Calculated properties

With PBE, we obtain for Sn2GeSi (space group C2/m) (remark: doubtful) a mean density of states in a window of roughly ±0.2 eV centred on EF of 0.079 states/eV per atom. With HSE06@PBE, we obtain for Cs2I6Pd (space group I4/mmm) ((001) biaxial strain, ε = -0.5%) a computed minimum direct band gap of 1.223 eV. With PBE, we obtain for Zr3TiS8 (space group Amm2) an E_form of -1.24 eV atom⁻¹. Calculations on Sn3PtS8 (space group R-3m) (+1.6% biaxial strain in the (0001) plane) with HSE06@PBE yield a computed minimum direct band gap of 1.802 eV.